DFT results

Compound & Space group & Case & Functional & Remark & Result \\
\hline
bare W(110) & - & C atom (bonded to H and 2 C) of intact adsorbed RuCp2, coverage 0.88 per nm² & PBEsol ΔSCF on r2SCAN+rVV10 geometries & its lab check passed, but had no case like this; partly dissociated, with a bond stretched by over 18% & core-level C 1s binding energy (from the Fermi level, calibrated to one measured line) 284.36 eV \\
amorphous InGaZnO4 of low density (5.53 g/cm³) & - & O atom (bonded to 1 In, 1 Ga and 2 Zn; 3.07 Å from the defect) at an O vacancy holding one H (charge -1; as H on metal; the missing O was bonded to 2 In, 1 Ga and 1 Zn; nearest metals Zn at 1.9 Å, Ga at 2.0 Å, In at 2.6 Å, In at 2.8 Å and Ga at 3.2 Å) & r2SCAN meta-GGA & such values missed their lab check; a learned potential made the glass; metals trap two of the electrons, and in HSE06 such forms are almost never as stable as charge +1 & quadrupole coupling C_Q of ¹⁷O -1.42 MHz; field-gradient asymmetry η 0.83 \\
a-In-Zn-O (cation ratio In:Zn = 1:5) & - & O atom (bonded to 1 In and 3 Zn; 3.43 Å from the defect) at interstitial H (charge -1; as a hydroxyl; nearest metals Zn at 2.4 Å, Zn at 2.5 Å, Zn at 2.5 Å, Zn at 2.6 Å and Zn at 2.7 Å) & HSE06 on r2SCAN geometries & such values missed their lab check; a learned potential made the glass; metals trap two of the electrons, and in HSE06 such forms are almost never as stable as charge +1; includes a lasting rearrangement of the glass; the sign means little, as η is near 1 & quadrupole coupling C_Q of ¹⁷O -3.27 MHz \\
h-BN & P6$_3$/mmc, hexagonal & Ge substitutional on B & DD-RSH-CAM & - & distance from the Ge atom to its nearest neighbour, N (charge +1) 1.73 Å; displacement of the Ge atom from the lattice site (charge +1) 0.86 Å; distance from the Ge atom to its nearest neighbour, N (charge 0) 1.77 Å; displacement of the Ge atom from the lattice site (charge 0) 0.67 Å; distance from the Ge atom to its nearest neighbour, N (charge -1) 1.86 Å; displacement of the Ge atom from the lattice site (charge -1) 0.75 Å \\